Simulation summary

BiAgS2 in P-4m2, No. 115; GGA-PBEsol; energy of formation: -0.1 eV/atom; vs measured: BiAgS2 (phase not stated): formation enthalpy = -118.6 kJ/mol, or -0.3073 eV/atom (298 K, EMF)
SbP3O4F4 in P1, No. 1; r2SCAN+D3(BJ); energy of formation: -2.0 eV/atom
Ti3CN2 in P-3m1, No. 164; LDA; energy of formation: -1.8 eV/atom
YInAl2N4 in I-4; PET-OMAD-S+D3(BJ) (machine-learned potential); energy of formation: -1.1 eV/atom
SnPbSc2O6 in R-3, No. 148; GGA-PBEsol; energy of formation: -2.4 eV/atom
Cu2NiBa in R-3m, No. 166; WC; energy of formation: 0.1 eV/atom
B19 TiPd in Pmma; r²SCAN; energy of formation: -0.6 eV/atom
AlGaCuZr in Pmmm, No. 47; PET-MAD-S 1.6 (machine-learned potential); energy of formation: -0.5 eV/atom
GaInPSb in R3m, No. 160; r²SCAN; energy of formation: -0.2 eV/atom
Mg2AsCl in P4/mmm, No. 123; r²SCAN; energy of formation: -1.1 eV/atom
CoLuBN in P4/nmm, No. 129; r²SCAN; energy of formation: -1.2 eV/atom
CoFeVSi in F-43m, No. 216; LDA; energy of formation: -0.6 eV/atom